Computed values

Compound & Symmetry & System & Functional & Remark & Result \\
\hline
In3P2As & P-3m1 & Si substituting for P, 1 in 8 & DFT-LDA & doubtful: it includes the strain energy of another functional's geometry & substitution energy 1.03 eV \\
cubic ZnCd$_{3}$S$_{4}$ & P$\bar{4}$3m & neutral v$_{Zn}$ defect, 32-atom cell & PBEsol+D3(BJ) & doubtful: the moment doesn't fit the electron count, so bands are partly filled on this k-mesh & M$_{tot}$ per cell 0.840 Bohr magnetons; maximum atom-resolved spin moment 0.068 Bohr magnetons \\
rhombohedral Zr$_{2}$W$_{2}$C$_{3}$ & R3m & vanadium atom occupying a tungsten lattice site (site 1 of 2), 1 in 8 & GGA-PBEsol & - & substitution energy -0.48 eV \\
TiPdSi2 & P21/m & (010) surface, 3.5 Å film & r2SCAN meta-GGA & - & work function 4.69 eV \\
Al2O3 & R3m & neutral Al interstitial, 35-atom cell & AM05 & - & M$_{tot}$ per cell 1 Bohr magnetons; maximum atom-resolved spin moment 0.157 Bohr magnetons \\
rock-salt rubidium bromide(110) surface & - & 19.4 Å film & PBE+D3 & - & VBM depth below vacuum 5.47 eV \\
trigonal CaMn$_{2}$Te$_{3}$ & P$\bar{3}$m1 & neutral v$_{Te}$ defect (next to 3 Ca and 3 Mn), 24-atom cell & GGA-PBEsol & not the ground state & average outward displacement of the defect's nearest neighbors 0.083 Å; largest host-atom relaxation distance 0.147 Å \\
BaNbMnAs2 & I-4m2 & (100) surface, 4.0 Å film & PET-OMat-S (machine-learned potential) & - & surface energy 1.00 J/m^2 \\
orthorhombic Hf$_{4}$CN$_{2}$ & Cmme & neutral v$_{Hf}$ defect (next to 4 N), 28-atom cell, from the pure elements & GGA-PBE & doubtful: it includes the strain energy of another functional's geometry & formation energy E$_{f}$ 2.32 eV \\
monoclinic Ti$_{4}$Nb$_{2}$C$_{3}$N$_{3}$ & Pm & - & GGA-PBEsol & - & cell length a 5.283 Å; lattice parameter b 3.042 Å; unit cell dimension c 7.478 Å; conventional unit-cell parameter β 90.08 deg \\
monoclinic KLaPdO$_{3}$(100) surface & C2/m & 6.5 Å film & GGA-PBE & - & VBM depth below vacuum 2.89 eV \\
cubic KNaSe & F$\bar{4}$3m & Sr$_{K}$ defect, 25% Sr & HSE06 hybrid DFT & doubtful & M$_{tot}$ per cell 0.250 Bohr magnetons; maximum atom-resolved spin moment 0.008 Bohr magnetons \\
Zr4InAlN2 & P-6m2 & neutral In vacancy, under -2% of biaxial strain in the (0001) plane, 32-atom cell, from the pure elements & GGA-PBEsol & - & formation energy E$_{f}$ 2.78 eV \\
rhombohedral Al$_{3}$NO$_{3}$ & R$\bar{3}$m & - & PBE+D3 & - & computed width of the largest electronic gap close to E$_{F}$ 4.202 eV; computed E$_{LUMO}$ − E$_{HOMO}$ 4.202 eV \\
Pd3P & Pnma & (010) surface, 11.1 Å film & r2SCAN meta-GGA & - & work function 4.41 eV \\
cubic Nb$_{4}$C$_{3}$N & Pm$\bar{3}$m & - & GGA-PBE & - & density 7.860 g/cm³; mean NN distance 2.233 Å; cell length a 4.466 Å; avg. distance from C to its 6 NNs 2.233 Å; avg. distance from N to its 6 NNs 2.233 Å \\
cubic CaPt$_{3}$O$_{4}$ & Pm$\bar{3}$n & - & GGA-PBE & - & D(E) averaged from about 0.4 eV below to about 0.4 eV above E$_{F}$ 0.231 states/eV per atom \\
tetragonal LiPt$_{3}$CdZn$_{3}$ & P$\bar{4}$m2 & neutral v$_{Zn}$ defect (next to 4 Cd, 4 Pt and 4 Zn), 32-atom cell & GGA-PBEsol & - & average outward displacement of the defect's nearest neighbors -0.055 Å; largest host-atom relaxation distance 0.267 Å \\
InGaSb2 & P3m1 & (11-20) surface, 11.1 Å film & DFT-LDA & - & surface energy 0.50 J/m^2 \\
monoclinic InAlBN$_{3}$ & Cm & - & HSE06@PBE & - & computed width of the largest electronic gap close to E$_{F}$ 1.984 eV; computed E$_{LUMO}$ − E$_{HOMO}$ 1.984 eV \\
beta-silicon nitride & P6$_{3}$/m & S$_{N}$ defect (site 1 of 2), 1 in 16 & AM05 & doubtful: it includes the strain energy of another functional's geometry & substitution energy 5.50 eV \\
trigonal CdZn$_{2}$O$_{3}$ & P3m1 & In$_{Cd}$ defect (site 2 of 2), 1 in 6 & PET-MAD-S 1.6 (machine-learned potential) & - & substitution energy -1.26 eV \\
wurtzite aluminum phosphide(11$\bar{2}$0) surface & - & 11.7 Å film & GGA-PBE & - & mean NN distance 2.350 Å; film thickness t from the outermost nuclear positions 10.05 Å; shortest interatomic distance 2.310 Å \\
TiPtSiGe & Pmn21 & (100) surface, 5.5 Å film & r2SCAN meta-GGA & - & work function 4.44 eV \\
trigonal PdAuSn$_{2}$(11$\bar{2}$0) surface & P$\bar{3}$m1 & 4.2 Å film & GGA-PBEsol & doubtful: it includes the strain energy of another functional's geometry & surface energy 0.81 J/m^2 \\
monoclinic In$_{5}$PAs$_{3}$Sb & Cm & neutral Sb$_{As}$ defect (site 1 of 3), 30-atom cell, from the pure elements & GGA-PBEsol & - & formation energy E$_{f}$ 0.36 eV \\
AlGaO3 & R3c & Si substituting for Al, 12.5% Si & r2SCAN meta-GGA & - & cell length a 4.893 Å; unit cell dimension c 13.18 Å; average distance from the impurity site to the 6 nearest atoms 1.824 Å; relative change in mean atomic volume 0.779 % \\
orthorhombic PtNiCuZn(110) surface & Pmm2 & 4.3 Å film & GGA-PBE & - & surface energy 1.31 J/m^2 \\
rhombohedral AgFeC$_{2}$O$_{6}$ & R$\bar{3}$ & neutral v$_{C}$ defect, 30-atom cell & GGA-PBE & not the ground state & average outward displacement of the defect's nearest neighbors 0.353 Å; largest host-atom relaxation distance 0.468 Å \\
trigonal Ge$_{7}$Si$_{5}$ & P3m1 & B$_{Si}$ defect (site 4 of 5), 1 in 15 & rev-vdW-DF2 & doubtful: it includes the strain energy of another functional's geometry & substitution energy 0.82 eV \\
zircon-type yttrium arsenate & I4$_{1}$/amd & - & DFT-LDA & - & computed energy gap 3.90 eV \\
beta-lithium antimonide & - & neutral v$_{Sb}$ defect, 32-atom cell & HSEsol & - & maximum atom-resolved spin moment 0.009 Bohr magnetons \\